α-PbO2-type titania, +2.4% equibiaxial strain in (010) / Buckingham (force field) / energy difference ΔE with respect to the unstrained lattice 13.25 meV atom⁻¹ / average in-plane stress (tensile positive) 8.683 GPa
WS2 [P63/mmc], +3% uniaxial strain along [1-100] / PBE+D3(BJ) / energy difference ΔE with respect to the unstrained lattice 10.90 meV atom⁻¹ / applied uniaxial stress (σ > 0 for tension) 6.640 GPa
InGaPAs [Pm], +1.2% biaxial strain in the (100) plane / PET-MAD-S 1.6+D3(BJ) (machine-learned potential) / energy difference ΔE with respect to the unstrained lattice 2.006 meV atom⁻¹ / average in-plane stress (tensile positive) 1.112 GPa
cotunnite (lead dichloride) [Pnma, No. 62], +3% equibiaxial strain in (001) / GGA-PBEsol / energy difference ΔE with respect to the unstrained lattice 6.706 meV atom⁻¹ / average in-plane stress (tensile positive) 1.399 GPa